Calculated properties

## hexagonal Y₃Mg₃IrCuAg [P-6]
r²SCAN results
second-order elastic constant C11: 89.8 GPa
second-order elastic constant C12: 44.9 GPa
second-order elastic constant C13: 61.1 GPa
second-order elastic constant C33: 91.7 GPa
second-order elastic constant C44: 31.2 GPa

## tetragonal Mg₂SnO₄ [P4₁22]
r²SCAN results
r2SCAN E_g w/o SOC: 3.77 eV

## orthorhombic BaTe₂O₆ [Cmcm]
r²SCAN results
average Bader volume of Ba: 25.2 Å3
average Bader volume of Te: 12.2 Å3
average Bader volume of O: 13.8 Å3

## Sr2CoGa6 [C2/m]
r²SCAN results
nearest-neighbour Co–Ga distance: 2.37 Å
nearest-neighbour Sr–Ga distance: 3.18 Å

## triclinic C₁₇H₁₅NO₂S [P-1]
r2SCAN+rVV10 results
zz component of the N electric-field-gradient tensor in its principal axis system: -6.72 ×10²¹ V/m²
electric field gradient asymmetry η at the nitrogen nucleus: 0.50
absolute value of eQV_zz/h at the nitrogen nucleus: 3.32 MHz
highest pure quadrupole resonance frequency of nitrogen: 2.91 MHz
zz component of the S electric-field-gradient tensor in its principal axis system: -25.0 ×10²¹ V/m²
electric field gradient asymmetry η at the sulfur nucleus: 0.69

## monoclinic C₁₅H₁₀O₆Zn [P2/c]
r2SCAN+rVV10 results
average net Bader charge per Zn atom: 1.43 e
average net Bader charge per H atom: 0.20 e
average net Bader charge per C atom: 0.27 e
average net Bader charge per O atom: -1.25 e

## stannite Cu₂HgSnSe₄ [I-42m]
r²SCAN results
zz component of the Se electric-field-gradient tensor in its principal axis system: 21.8 ×10²¹ V/m²
electric field gradient asymmetry η at the selenium nucleus: 0.65

## orthorhombic CsNpBr₄ [Cmcm]
r2SCAN+U results
formation energy relative to the convex hull: 52 meV atom⁻¹
D_calc: 4.32 g/cc